When Rh(CH2CHCH2)3 adsorbed on Rh(111) precovered with 3.8 NH per nm² (1.57 nm² cell) is calculated with RPBE//rev-vdW-DF2 (remark: the same calculation in rev-vdW-DF2 missed its lab check on clean surfaces), the ΔE_ads (negative for stable adsorption) is 0.59 eV.

When N,N'-diisopropylacetamidine adsorbed on α-cristobalite SiO2(101) with 4.9 single silanols per nm² (molecular adsorption, coverage 0.61 nm⁻²) is calculated with rev-vdW-DF2//r²SCAN+rVV10 (remark: the same calculation in r2SCAN+rVV10 missed its lab check), the binding energy to the surface (negative if bound) is -1.13 eV.

When SiH2I2 adsorbed on bare Cu(111) (coverage 1.14 per nm², intact) is calculated with r²SCAN+rVV10 (remark: this method missed its lab check; partly dissociated, with a bond stretched by over 18%; at best metastable, as a reacted form is lower in r2SCAN+rVV10), the binding energy to the surface (negative if bound) is -2.56 eV.

We ran optB88-vdW//rev-vdW-DF2 on MoO2Cl2 on NH/Mo(110) at a precoverage of 7.1 NH/nm² (slab cell with a surface area of 1.12 nm²) (remark: the same calculation in rev-vdW-DF2 missed its lab check on clean surfaces; the layer rearranges into a higher form than its reference, and a lower one may exist; an adsorbed state may be short-lived; it may split as it lands; the layer has a lower arrangement that the search missed; the search may have missed a lower arrangement of the layer) and found that its ΔE_ads (negative for stable adsorption) is -4.34 eV and its ΔE_ads relative to the clean surface (positive = weaker adsorption) is 0.61 eV.

When SiH4 adsorbed on bare C54-TiSi2(001) (coverage 0.64 per nm², intact) is calculated with RPBE (remark: not checked against measurements; the thin slab distorts; the surface is metastable, as it has a lower form), the binding energy to the surface (negative if bound) is -0.37 eV.

When SiH2I2 adsorbed on NH2/NH3-terminated AlN(0001), 3 NH2 and 1 NH3 per 4 top Al atoms (molecular adsorption, coverage 1.00 nm⁻²) is calculated with rev-vdW-DF2//r²SCAN+rVV10 (remark: not checked against measurements; the slab has an unscreened polarization field), the binding energy to the surface (negative if bound) is -0.38 eV.

We ran optB88-vdW//rev-vdW-DF2 on HCN on the (0001) surface of ruthenium precovered with 7.9 fluorine atoms per nm² (slab cell with a surface area of 1.02 nm²) (remark: the same calculation in rev-vdW-DF2 missed its lab check on clean surfaces) and found that its ΔE_ads (negative for stable adsorption) is -1.14 eV and its ΔE_ads relative to the clean surface (positive = weaker adsorption) is 0.72 eV.

When NHNH adsorbed on N-terminated ε-TaN(10-11) is calculated with r²SCAN+rVV10//rev-vdW-DF2 (remark: the same calculation in rev-vdW-DF2 missed its lab check), the ΔE_ads (negative for stable adsorption) is -4.93 eV and the ΔE_f [NH3(g)/H2(g) reference] is -1.35 eV.

We ran RPA@PBEsol//r²SCAN+rVV10 on OH adsorbed on bare Pt(111) (coverage 0.94 per nm², intact) and found that its binding energy to the surface (negative if bound) is -1.96 eV.

When Ti(NMe2)4 adsorbed on Si(111), with one CH3 on each top Si atom (molecular adsorption, coverage 0.87 nm⁻²) is calculated with HSE06-D3//r²SCAN+rVV10 (remark: not checked against measurements), the binding energy to the surface (negative if bound) is -0.57 eV.

When CF3CHO adsorbed on the Ir(211) surface is calculated with optB88-vdW//rev-vdW-DF2 (remark: the same calculation in rev-vdW-DF2 missed its lab check), the ΔE_ads (negative for stable adsorption) is -1.92 eV and the ΔE_form (ref. H2O(g), CH4(g), HF(g), H2(g)) is 2.76 eV.

When cyclic CH2CH2CH2CH2CH2 adsorbed on Si-terminated NiSi2(111) is calculated with optB88-vdW//rev-vdW-DF2 (remark: the same calculation in rev-vdW-DF2 missed its lab check), the ΔE_ads (negative for stable adsorption) is -0.49 eV and the ΔE_f [CH4(g)/H2(g) reference] is 2.98 eV.

When CH3CHCHC(CH3)O adsorbed on Al-terminated θ-CuAl2(001) is calculated with rev-vdW-DF2 (remark: this method missed its lab check), the ΔE_ads (negative for stable adsorption) is -2.37 eV and the ΔE_f (vs. CH4(g), H2O(g), H2(g)) is 3.03 eV.

We ran rev-vdW-DF2//r²SCAN+rVV10 on AlMe2Cl adsorbed on bare β-Si3N4(0001) (coverage 0.67 per nm², intact) (remark: not checked against measurements; counts from the monomer, though the vapour can be largely dimers; the surface is metastable, as it has a lower form; at best metastable, as a reacted form is lower in r2SCAN+rVV10) and found that its binding energy to the surface (negative if bound) is -3.77 eV.

We ran HSE06-D3//r²SCAN+rVV10 on ZrCp2Cl2 adsorbed on hydroxylated α-Al2O3(0001), with 15.3 bridging OH per nm² (molecular adsorption, coverage 0.73 nm⁻²) (remark: not checked against measurements) and found that its binding energy to the surface (negative if bound) is -1.19 eV.

We ran r²SCAN+rVV10 in VASP on AlCl3 adsorbed on W(110), with half a layer of O in threefold hollows (2×1) (coverage 0.88 per nm², intact) (remark: not checked against measurements; counts from the monomer, though the vapour can be largely dimers; at best metastable, as a reacted form is lower in r2SCAN+rVV10) and found that its binding energy to the surface (negative if bound) is -1.96 eV.

When C2H4 adsorbed at the bare (110) facet of InP (molecular adsorption, coverage 0.68 nm⁻²) is calculated with ωB97M-V//r²SCAN+rVV10 (remark: the same calculation in r2SCAN+rVV10 missed its lab check), the binding energy to the surface (negative if bound) is -0.62 eV.

When SiH3Cl on the hydroxylated (-111) facet of monoclinic-phase ZrO2 bearing 4.5 bridging OH nm⁻² (molecular adsorption, coverage 0.75 nm⁻²) is calculated with RPBE-D3//r²SCAN+rVV10 (remark: not checked against measurements; a bond of the surface opens), the binding energy to the surface (negative if bound) is -1.09 eV.

When BF3 adsorbed at the bare (100) facet of TiN (molecular adsorption, coverage 0.86 nm⁻²) is calculated with rev-vdW-DF2 (remark: the same calculation in r2SCAN+rVV10 missed its lab check), the binding energy to the surface (negative if bound) is -1.64 eV.

When CH3C(CH3)NH(ads) on hex. MoSi2(10-11) (Si-term.) is calculated with rev-vdW-DF2 (remark: this method missed its lab check), the ΔE_ads (negative for stable adsorption) is -1.94 eV and the ΔE_f (vs. CH4(g), NH3(g), H2(g)) is 1.19 eV.

When SiH4 on the mixed nickel/silicon-terminated NiSi (111) surface is calculated with RPBE//rev-vdW-DF2 (remark: the same calculation in rev-vdW-DF2 missed its lab check), the ΔE_ads (negative for stable adsorption) is 0.13 eV.

We ran rev-vdW-DF2 on AlH2Cl adsorbed on Al/Ir-terminated IrAl(110) (remark: this method missed its lab check; a bond is so stretched that an adsorbate may be little more than its pieces) and found that its ΔE_ads (negative for stable adsorption) is -3.61 eV and its formation energy, ΔE_form, using solid Al, HCl gas and H2 gas as references is -3.79 eV.

We ran rev-vdW-DF2//r²SCAN+rVV10 on SiHCl3 adsorbed on a free monolayer of MoS2, with one top S in 16 missing (coverage 0.72 per nm², intact) (remark: not checked against measurements) and found that its binding energy to the surface (negative if bound) is -0.40 eV.

We ran vdW-DF2 on RuCp2 adsorbed on bare RuO2(110) (molecular adsorption, coverage 0.85 nm⁻²) (remark: the same calculation in r2SCAN+rVV10 missed its lab check) and found that its binding energy to the surface (negative if bound) is -0.94 eV.

We ran r²SCAN+rVV10 on SiH3 adsorbed on a bare anatase TiO2(101) slab (molecular adsorption, coverage 0.86 nm⁻²) (remark: not checked against measurements; a self-trapped state could be lower; the gap nearly closes, so it's sensitive to the cell and method) and found that its binding energy to the surface (negative if bound) is -2.63 eV.

When Si2Cl6 adsorbed on amorphous InGaZnO4 with 6.9 OH per nm² (coverage 0.86 per nm², intact) is calculated with rev-vdW-DF2//r²SCAN+rVV10 (remark: not checked against measurements; one small patch, and a learned potential made the glass; the surface is metastable, as it has a lower form; at best metastable, as a reacted form is lower in r2SCAN+rVV10; a bond of the surface opens), the binding energy to the surface (negative if bound) is -1.17 eV.

When atomic H adsorbed on Si0.5Ge0.5(100)-(2×1), with one H on each dimer atom (areal density of adsorbates: 0.82 nm⁻²) is calculated with HSE06-D3//r²SCAN+rVV10 (remark: not checked against measurements; one random arrangement of the alloy; a bond of the surface opens), the binding energy to the surface (negative if bound) is -1.41 eV and the adsorption energy referenced to half a gas-phase H2 molecule is 0.85 eV.

We ran r²SCAN+rVV10//rev-vdW-DF2 on BCl3 adsorbed on Co(0001) (remark: the same calculation in rev-vdW-DF2 missed its lab check) and found that its ΔE_ads (negative for stable adsorption) is -1.51 eV and its ΔE_f (vs. HCl(g), BH3(g), H2(g)) is -3.92 eV.

We ran ωB97M-V//r²SCAN+rVV10 on EtSH adsorbed on hydroxylated wurtzite ZnO(0001), with 5.6 bridging OH per nm² (molecular adsorption, coverage 0.92 nm⁻²) (remark: not checked against measurements; the slab has an unscreened polarization field; at best metastable, as a reacted form is lower in r2SCAN+rVV10; a bond of the surface opens) and found that its binding energy to the surface (negative if bound) is -0.63 eV.

We ran RPBE//rev-vdW-DF2 on RhI3/RhSi(011) (MnP-type, Si-terminated, axes b < a < c) (remark: the same calculation in rev-vdW-DF2 missed its lab check) and found that its ΔE_ads (negative for stable adsorption) is -3.49 eV and its formation energy, ΔE_form, using solid Rh, HI gas and H2 gas as references is -2.76 eV.

We ran rev-vdW-DF2//r²SCAN+rVV10 on HfCl4 on NH2/H-terminated GaN(10-10), one NH2 per top Ga and one H per top N (molecular adsorption, coverage 1.01 nm⁻²) (remark: not checked against measurements) and found that its binding energy to the surface (negative if bound) is -2.06 eV.

We ran RPBE//rev-vdW-DF2 on Ru(acac)2(CO)2 adsorbed on Al-terminated RuAl(100) precovered with 1.9 acac per nm² (1.61 nm² cell, acac: acetylacetonate) (remark: the same calculation in rev-vdW-DF2 missed its lab check on clean surfaces) and found that its ΔE_ads (negative for stable adsorption) is 0.30 eV and its ΔE_ads relative to the clean surface (positive = weaker adsorption) is 1.84 eV.